{"formula": "ZnAuCa4(101) surface", "sg": "P4/mmm", "case": "10.5 Å thin film", "xc": "DFT-r2SCAN", "surface energy σ [J/m²]": 0.84}
{"formula": "SnPb4S2Se3", "sg": "R-3m", "xc": "SevenNet-0 (machine-learned potential)", "remark": "without LO-TO splitting", "top zone-centre optical mode [cm-1]": 197}
{"formula": "Sr2Ir4InGe3", "sg": "P-4m2", "case": "neutral Ir vacancy (site 2 of 3), 30-atom cell", "xc": "optB88-vdW", "DOS within ~0.4 eV of E_F [states/eV per atom]": 0.474}
{"formula": "zinc-blende SiGe", "sg": "F-43m", "case": "Cu substituting for Si, 1 in 27", "xc": "DFT-PBEsol", "remark": "doubtful", "substitutional energy [eV]": 1.28}
{"formula": "CaNi2Ga2", "sg": "I4/mmm", "case": "(100) surface, 8.1 Å film", "xc": "DFT-r2SCAN", "vacuum work function [eV]": 3.93}
{"formula": "rock-salt ZrN", "sg": "Fm-3m", "case": "Re_{Zr} center, 1/16 substitution", "xc": "DFT-HSE06", "substitutional energy [eV]": 5.06}
{"formula": "ZnCd2PbSe4", "sg": "Cm", "xc": "PET-MAD-S 1.6 (machine-learned potential)", "cell volume per atom [Å³ per atom]": 28.8}
{"formula": "AlCd2AgS4(100) surface", "sg": "I-42m", "case": "11.5 Å thin film", "xc": "PET-MAD-S 1.6 (machine-learned potential)", "surface energy σ [J/m²]": 0.70}
{"formula": "RbHS(010) surface", "sg": "P2_1/m", "case": "5.0 Å thin film", "xc": "DFT-HSE06", "film thickness t from the outermost nuclear positions [Å]": 3.948, "shortest interatomic distance [Å]": 1.343}
{"formula": "PdNa2O3", "sg": "C2/m", "case": "neutral V_{Pd} center, relative to the pure elements, supercell of 36 atoms", "xc": "BLYP", "remark": "doubtful: it includes the strain energy of another functional's geometry", "defect formation energy [eV]": 5.42}
{"formula": "Y4GeBiTe2", "sg": "P2/m", "xc": "DFT-PBEsol", "transverse sound velocity v_t of the polycrystalline aggregate [km s⁻¹]": 2.418, "θ_D from the mean sound velocity [K]": 263.3}
{"formula": "Hf2CSe(11-20) surface", "sg": "R3m", "case": "5.1 Å thin film", "xc": "HSE03", "ionization potential (IP) [eV]": 3.67}
{"formula": "Au2RhNb2", "sg": "Immm", "xc": "SevenNet-l3i5 (machine-learned potential)", "bulk elastic modulus [GPa]": 195}
{"formula": "Ba3Ta2O7", "sg": "I4/mmm", "xc": "DFT-HSE06", "DOS within ~0.4 eV of E_F [states/eV per atom]": 0.194, "Hill shear modulus [GPa]": 73.24, "Hill Young's modulus E_H [GPa]": 188.9, "elastic constant C11 [GPa]": 318.3, "elastic constant C12 [GPa]": 84.02, "elastic constant C13 [GPa]": 78.05}
{"formula": "Bi4La4Cs4SeS", "sg": "Cmmm", "xc": "DFT-PBEsol", "remark": "doubtful: it relaxed to a cell whose proportions differ from the given one's by over 8%", "cell volume per atom [Å³ per atom]": 43.3}
{"formula": "Zn4BeSe3Te2", "sg": "Imm2", "xc": "DD-r2SCANH", "calculated width of the largest electronic gap close to E_F [eV]": 2.561, "calculated ε(lowest unoccupied) − ε(highest occupied) [eV]": 2.561}
{"formula": "Pd6Ca2As3(10-10) surface", "sg": "P-62m", "case": "18.9 Å thin film", "xc": "SevenNet-0 (machine-learned potential)", "surface energy σ [J/m²]": 0.69}
{"formula": "Ba2PbF6", "sg": "Immm", "case": "(001) surface, 12.8 Å film", "xc": "DFT-HSE06", "calculated E_g [eV]": 5.76}
{"formula": "L10 AlMn", "case": "Sc_{Al} center, 1/16 substitution", "xc": "HISS", "DOS within ~0.4 eV of E_F [states/eV per atom]": 0.339, "spin polarization around the Fermi energy [%]": -47.45, "net spin magnetisation per cell [μ_B]": 56.52, "highest spin moment of any atom [μ_B]": 3.874}
{"formula": "InRhY", "sg": "P-62m", "xc": "DFT-r2SCAN", "DOS within ~0.2 eV of E_F [states/eV per atom]": 0.618}
{"formula": "Bi2SnIn9", "sg": "P4/mmm", "case": "neutral In_{Bi} center, 24-atom host supercell", "xc": "DFT-r2SCAN", "remark": "doubtful: the cells may differ in a second way, such as a distortion that only some of them made, so their differences needn't come from the stated change", "largest atomic shift in the host crystal [Å]": 0.532}
{"formula": "Co2GdB2C(100) surface", "sg": "I4/mmm", "case": "7.0 Å thin film", "xc": "DFT-PBEsol", "vacuum work function [eV]": 4.25}
{"formula": "LaSF(11-20) surface", "sg": "P-6m2", "case": "8.2 Å thin film", "xc": "DFT (LDA)", "conduction band minimum below the vacuum level [eV]": 3.74}
{"formula": "Mg3MnN3", "sg": "P3", "case": "neutral Mn vacancy, 42-atom cell", "xc": "N12-SX", "calculated ε(lowest unoccupied) − ε(highest occupied) [eV]": 1.273, "net spin magnetisation per cell [μ_B]": 1, "highest spin moment of any atom [μ_B]": 1.716}